Simulation summary

When the (001) face of Nb-Pt compound NbPt2 [Immm] (8.5 Å film) is calculated with MACE-MPA-0 (machine-learned potential), the specific surface energy is 2.0 J m⁻².
We ran r²SCAN on the (11-20) face of PdTeSe [P3m1] (5.9 Å film) and found that its specific surface energy is 0.6 J m⁻².
When the (11-20) surface of 6R-CaSi2 [R-3m] (3.8 Å film) is calculated with r²SCAN (remark: doubtful: it includes the strain energy of another functional's geometry), the specific surface energy is 0.9 J m⁻².
We ran PBEsol on the (11-20) face of zinc indium aluminum oxide ZnInAlO4 [R3m] (6.6 Å film) (remark: doubtful: it includes the strain energy of another functional's geometry) and found that its specific surface energy is 1.3 J m⁻².
We ran EAM (force field) on the (11-20) face of L11 NiCu [R-3m] (8.7 Å film) and found that its specific surface energy is 2.8 J m⁻².
When the (100) surface of BaZn2P2 [I4/mmm] (5.9 Å film) is calculated with AM05 (remark: doubtful: it includes the strain energy of another functional's geometry), the specific surface energy is 1.1 J m⁻².
We ran PW91 on the (001) surface of rock-salt InN [Fm-3m] (11.6 Å film) (remark: doubtful: it includes the strain energy of another functional's geometry) and found that its specific surface energy is 0.7 J m⁻².
When the (110) face of Hf2CN [P4/mmm] (4.5 Å film) is calculated with PET-OMAD-S (machine-learned potential), the specific surface energy is 1.7 J m⁻².
When the (11-20) face of Cd2SSe [P3m1] (6.3 Å film) is calculated with PBEsol, the specific surface energy is 0.4 J m⁻².
We ran MACE-MPA-0 (machine-learned potential) on the (010) face of indium gallium phosphide InGa5P6 [Cm] (11.7 Å film) and found that its specific surface energy is 0.7 J m⁻².
We ran PBE on the (010) face of cobalt silver arsenide CoAgAs4 [P21/c] (6.0 Å film) and found that its specific surface energy is 0.5 J m⁻².
When the (001) surface of Na4IrO4 [I4/m] (4.7 Å film) is calculated with MACE-MPA-0+D3(BJ) (machine-learned potential), the specific surface energy is 0.8 J m⁻².
We ran rev-vdW-DF2 on the (110) surface of rock-salt LaSe [Fm-3m] (6.4 Å film) (remark: doubtful: it includes the strain energy of another functional's geometry) and found that its specific surface energy is 1.1 J m⁻².
We ran PBEsol on the (100) surface of HfPtGe2 [Pmn21] (7.7 Å film) (remark: doubtful: it includes the strain energy of another functional's geometry) and found that its specific surface energy is 1.6 J m⁻².
We ran MACE-MPA-0 (machine-learned potential) on the (100) face of body-centered tetragonal ZnO (5.5 Å film) and found that its specific surface energy is 0.5 J m⁻².
We ran LDA on the (100) face of Cu2Sb-type AlMnGe (5.8 Å film) (remark: doubtful: it includes the strain energy of another functional's geometry) and found that its specific surface energy is 1.8 J m⁻².
When the (10-10) face of gold copper antimonide AuCuSb2 [P-3m1] (11.3 Å film) is calculated with PET-MAD-S 1.6 (machine-learned potential), the specific surface energy is 0.4 J m⁻².
When the (001) surface of GaAl2 [C2/m] (4.7 Å film) is calculated with PBE, the specific surface energy is 0.7 J m⁻².
When the (010) face of tungsten molybdenum silicide WMoSi4 [Cmmm] (15.7 Å film) is calculated with PBE, the specific surface energy is 2.4 J m⁻².
When the (001) face of eta-Sn4Au [Ccce] (6.5 Å film) is calculated with PBEsol, the specific surface energy is 0.6 J m⁻².
When the (111) surface of NaTh3 [Pm-3m] (5.7 Å film) is calculated with PBEsol, the specific surface energy is 0.9 J m⁻².
When the (001) surface of LuN [Fm-3m] (14.3 Å film) is calculated with PBE+D3(BJ), the specific surface energy is 1.7 J m⁻².
We ran r²SCAN on the (11-20) face of lithium indium oxide LiInO2 [R-3m] (4.8 Å film) (remark: doubtful: it includes the strain energy of another functional's geometry) and found that its specific surface energy is 1.6 J m⁻².
We ran PET-MAD-S 1.6 (machine-learned potential) on the (111) face of CaF2-type NiSi2 (15.6 Å film) and found that its specific surface energy is 1.3 J m⁻².
We ran r²SCAN on the (10-10) face of rhodium boride RhB [P63/mmc] (11.6 Å film) (remark: doubtful: it includes the strain energy of another functional's geometry) and found that its specific surface energy is 2.5 J m⁻².
When the (001) surface of orthorhombic NiGe [Pnma] (5.7 Å film) is calculated with PET-OMat-S (machine-learned potential), the specific surface energy is 1.2 J m⁻².
We ran PBEsol on the (10-10) face of ε-TaN [P-62m] (16.5 Å film) and found that its specific surface energy is 3.0 J m⁻².
We ran PBEsol on the (100) face of rutile-type RuO2 (4.5 Å film) and found that its specific surface energy is 1.7 J m⁻².
When the (11-20) face of ferroelectric TaLiO3 (10.3 Å film) is calculated with SevenNet-l3i5+D3(BJ) (machine-learned potential), the specific surface energy is 1.5 J m⁻².
When the (110) surface of NaScPd2 [P4/mmm] (9.1 Å film) is calculated with PET-OMAD-S (machine-learned potential), the specific surface energy is 0.9 J m⁻².
We ran non-SCC DFTB (tight binding) on the (0001) face of β-Si3N4 (7.3 Å film) and found that its specific surface energy is 1.6 J m⁻². As measured, Si3N4 (phase not stated) has a mean surface energy of 1.8 J/m² (clean powder surface).
When the (11-20) face of sodium beryllium arsenide NaBeAs [P63/mmc] (5.7 Å film) is calculated with LAK (remark: doubtful: it includes the strain energy of another functional's geometry), the specific surface energy is 0.9 J m⁻².